First-principles data

| Crystal | Space group | Case | Theory | Remark | Result | measured |
|---|---|---|---|---|---|---|
| Nb2O5 | Pmmn | +2.25% biaxial strain in the (010) plane, other dimensions held | PBE | - | reciprocal of the direction-averaged inverse hole effective mass 2.193 m₀ | - |
| rosiaite-type strontium metaantimonate | - | - | PBEsol | - | reciprocal of the direction-averaged inverse hole effective mass 3.602 m₀ | - |
| tetragonal PZT 50/50 | No. 87 | - | PBE | - | reciprocal of the direction-averaged inverse hole effective mass 0.676 m₀ | - |
| trigonal C5Si3Ti2 | No. 156 | +1% uniaxial deformation along [0001], cell otherwise fixed | PBE | doubtful | reciprocal of the direction-averaged inverse hole effective mass 0.858 m₀ | - |
| trigonal ordered Ge0.25Si0.75 | No. 156 | (0001) biaxial strain, ε∥ = +2.4%, ε⊥ = 0 | GFN1-xTB (tight binding) | - | reciprocal of the direction-averaged inverse hole effective mass 0.295 m₀; strain energy 14.51 meV atom⁻¹; mean in-plane stress σ∥ (positive = tensile) 3.979 GPa | - |
| Ga3PAs2 | Imm2 | - | PBEsol | - | reciprocal of the direction-averaged inverse hole effective mass 0.118 m₀; GH 46.50 GPa; E_VRH 115.4 GPa; VRH Poisson's ratio 0.241; empirical-model Hv 7.022 GPa | - |
| trigonal ordered Ga0.5Al0.5N | No. 156 | +1.5% axial strain in the [0001] direction | PBEsol | - | reciprocal of the direction-averaged inverse hole effective mass 0.668 m₀ | - |
| trigonal HfIn2MgO6 | No. 164 | - | PBEsol | doubtful | reciprocal of the direction-averaged inverse hole effective mass 1.508 m₀ | - |
| trigonal ordered AlAs0.5Sb0.5 | No. 156 | - | LDA (VWN) | doubtful: the gap is so narrow that the bands may be inverted | reciprocal of the direction-averaged inverse hole effective mass 0.199 m₀ | - |
| monoclinic ordered Hf0.25Ti0.75O2 | No. 8 | under biaxial strain of -3.6% in the (001) plane | GFN1-xTB (tight binding) | doubtful | reciprocal of the direction-averaged inverse hole effective mass 4.331 m₀ | - |
| monoclinic ordered Ge1.5Si1.5N4 | No. 9 | - | LDA | doubtful | reciprocal of the direction-averaged inverse hole effective mass 1.368 m₀ | - |
| Hf3Zr3N4O6 | Cm | +1.5% shear strain between [001] and [100] | r²SCAN | doubtful | reciprocal of the direction-averaged inverse hole effective mass 1.405 m₀ | - |
| orthorhombic Ge2N2O | No. 36 | +2.4% axial strain in the [001] direction | PBE+D3 | doubtful | reciprocal of the direction-averaged inverse hole effective mass 1.527 m₀ | - |
| orthorhombic Hg3Pb2SeTe4 | No. 44 | - | PBEsol | - | reciprocal of the direction-averaged inverse hole effective mass 0.739 m₀ | - |
| trigonal Al2As6Ga3Sc | No. 156 | - | PBE | - | reciprocal of the direction-averaged inverse hole effective mass 0.239 m₀ | - |
| Cu2Al2Se3Te | C2 | +1.6% uniaxial strain along [100] | PBEsol | - | reciprocal of the direction-averaged inverse hole effective mass 0.304 m₀ | - |
| SbNbC2 | - | sheet, +2.4% uniaxial strain in its plane, at right angles to a shortest lattice vector | PBE | - | reciprocal of the direction-averaged inverse hole effective mass 0.673 m₀ | - |
| monoclinic cuprous aluminum tetrachloride | No. 10 | -2.4% axial strain in the [100] direction | LDA | doubtful | reciprocal of the direction-averaged inverse hole effective mass 4.101 m₀ | - |
| cubic BaO6SrZr2 | No. 225 | - | PBEsol | doubtful | reciprocal of the direction-averaged inverse hole effective mass 1.223 m₀ | - |
| rhombohedral ordered GaP0.2As0.8 | No. 160 | (0001) biaxial strain, ε∥ = +1.5%, ε⊥ = 0 | r²SCAN | - | reciprocal of the direction-averaged inverse hole effective mass 0.144 m₀; strain energy 5.464 meV atom⁻¹; mean in-plane stress σ∥ (positive = tensile) 2.686 GPa | - |
| trigonal Bi3GeS7Sb | No. 156 | under biaxial strain of -1% in the (0001) plane | rev-vdW-DF2 | - | reciprocal of the direction-averaged inverse hole effective mass 0.420 m₀; strain energy 1.710 meV atom⁻¹; mean in-plane stress σ∥ (positive = tensile) -1.046 GPa | - |
| B4 zinc oxide | - | +2% uniaxial deformation along [1-100], cell otherwise fixed | PBE+U | - | reciprocal of the direction-averaged inverse hole effective mass 0.598 m₀ | unstrained ZnO (wurtzite, P63mc): hole mass 0.59 m_e |
| Zr3Si3N8 | R-3m | - | vdW-DF-cx | - | reciprocal of the direction-averaged inverse hole effective mass 0.623 m₀ | - |
| hexagonal ordered In0.5Ga0.5S | No. 187 | - | PBE+D3(BJ) | - | reciprocal of the direction-averaged inverse hole effective mass 0.345 m₀; GH 18.34 GPa; E_VRH 46.08 GPa; C11 88.07 GPa; C12 26.88 GPa | - |
| ordered GeSe0.25S1.75 | - | freestanding sheet, same cell size and shape as Sn4SeS7 | PBE | - | reciprocal of the direction-averaged inverse hole effective mass 1.988 m₀ | - |
| rhombohedral F4RbY | No. 166 | - | PBEsol | doubtful | reciprocal of the direction-averaged inverse hole effective mass 4.978 m₀ | - |
| triclinic CrN3Sr2 | No. 2 | - | PBEsol | doubtful | reciprocal of the direction-averaged inverse hole effective mass 1.659 m₀ | - |
| monoclinic HfS4Sn | No. 7 | - | PBE | - | reciprocal of the direction-averaged inverse hole effective mass 0.588 m₀ | - |
| trigonal HfPtS2Se2 | No. 156 | +2% axial strain in the [1-100] direction | PBE+D3(BJ) | doubtful: the gap is so narrow that the bands may be inverted | reciprocal of the direction-averaged inverse hole effective mass 0.915 m₀ | - |
| rhombohedral Ga2InO6Sc | No. 146 | - | mBJ | - | reciprocal of the direction-averaged inverse hole effective mass 2.540 m₀ | - |
| orthorhombic ordered Ti0.5Hf0.5O2 | No. 65 | - | PBE | - | reciprocal of the direction-averaged inverse hole effective mass 2.140 m₀ | - |
| Ge5Si3 | R3m | +2.25% uniaxial strain along [0001] | LDA | - | reciprocal of the direction-averaged inverse hole effective mass 0.098 m₀; strain energy 5.277 meV atom⁻¹; tension-positive uniaxial stress 3.445 GPa | - |